Formula & Theory & Remark & Distance to the nearest Mo atom (at the easiest hop's saddle) [Å] & Height above the clean surface's outermost atom (at the easiest hop's saddle) [Å] & Bader charge (at the easiest hop's saddle) [e] & Magnitude of its Hirshfeld spin moment (at the easiest hop's saddle) [μB] \\
\hline
lone Cu adatom on the Mn-alloyed Mo(110) surface, with Mn in 25% of top-layer sites & PBEsol & the added element's arrangement is assumed & 2.46 & 2.01 & -0.22 & 0.01 \\